Ga2AlBP4 (Amm2, No. 38), under uniaxial strain of -1.5% in the [010] direction | DFT (PBEsol) | computed band gap: 0.8 eV
TaZr2Mo5 (I4/mmm, No. 139) | rMS-RPBEl | computed band gap: 0.0 eV
Cs2Cu2Cl2IBr (Amm2, No. 38), under uniaxial strain of +4.5% in the [001] direction | HSE06 hybrid DFT | computed band gap: 3.2 eV
Mg4HgS2Se3 (R3m) | DFT (PBEsol) | computed band gap: 0.8 eV
RbScS2O8 (P-3m1) | HSE06 hybrid DFT | computed band gap: 6.2 eV
P2S3 (diphosphorus trisulfide) (Pmn21, No. 31) | HSE06+D3(BJ) | computed band gap: 3.2 eV
Mg2SSe (R-3m), -0.5% biaxial strain in the (0001) plane | PBEsol+D3(BJ) | computed band gap: 1.9 eV
Ba3AlO5 (I4/mcm) | vdW-DF3-opt2 | computed band gap: 0.0 eV